Computed values

Calculations on TiTa₂Ge₆ (C222, #21) (+2.4% [001] uniaxial strain, lateral dimensions fixed) with r2SCAN meta-GGA yield a mean nearest-neighbor separation of 2.703 Å, a shortest Ge–X distance (X in the first shell) of 2.695 Å and a longest Ge bond length in the first coordination shell of 2.907 Å.

With B3LYP, we obtain for Li₄CuCl₅ (R3m, #160) a calculated min. direct gap of 4.003 eV.

With r2SCAN meta-GGA, we obtain for In₂CrTeO₈ (Cmmm, #65) a volume per atom of 12 Å³ per atom.

With r2SCAN meta-GGA, we obtain for SnGe₅Se₅Te (P2/m, #10) (at 2 GPa) a longest Te bond length in the first coordination shell of 2.892 Å and a change in cell volume of -3.186 %.

Calculations on Co₄ZnGaN₂ (P6̄m2, #187) with HSE06 hybrid DFT yield an E_f of 0.2 eV/atom.

Calculations on W8SiC3 (R-3m) with SevenNet-l3i5 (machine-learned potential) yield a volume per atom of 13 Å³ per atom.

Calculations on C₅H₁₀N₂S₂ (C2/c, #15) with HSE06+D3 yield a calculated min. direct gap of 4.748 eV.

Calculations on Li₂PbMnCl₆ (P1̄, #2) (UUD spin structure) with GGA-PBEsol yield a mean nearest-neighbor separation of 2.513 Å.

Calculations on RhNi₃Cu₄ (I4/mmm, #139) with GGA-PBEsol yield a volume per atom of 11 Å³ per atom.

Calculations on magnesium germanium nitride (R3̄m, #166) with r2SCAN meta-GGA yield a volume per atom of 9 Å³ per atom.

With optPBE-vdW, we obtain for RbCrSe₂ (R3̄m, #166) (AFM ↑↓↑↓) a maximum site-projected spin moment of 2.937 Bohr magnetons and a relative energy (ferromagnetic start = 0) of 59.52 meV per Cr atom.

Calculations on PrRhNiPbSb (P4/nmm) with PET-OMat-S (machine-learned potential) yield a C44 of 37.90 GPa, a Voigt-Reuss-Hill Poisson ratio ν_VRH of 0.347, a polycrystalline longitudinal sound velocity of 3.774 km s⁻¹, a transverse sound velocity vt of the polycrystalline aggregate of 1.828 km s⁻¹ and a Debye temperature ΘD from the average sound velocity of 220.1 K.